DFT results

| crystal | space group | case | theory | result |
|---|---|---|---|---|
| In | I4/mmm | at 3 GPa | RPBE | density of states within about 0.2 eV of the Fermi level 0.449 states/eV per atom; mean Fermi velocity 14.89 10⁵ m/s |
| SnSiGe2O8 | P-1 | ε_biax = +1% in the (001) plane | MS2 | electron effective mass 0.25 electron masses |
| ordered Sc0.5Al0.5N | R-3m | ε_biax = +1% in the (0001) plane | CHGNet 0.3.0+D3(BJ) (machine-learned potential) | volume 9.7 Å³ per atom |
| Pb3HfZr2O9 | P3m1 | +3% (0001) biaxial strain, out-of-plane dimension fixed | LAK | calculated smallest direct gap 3.599 eV |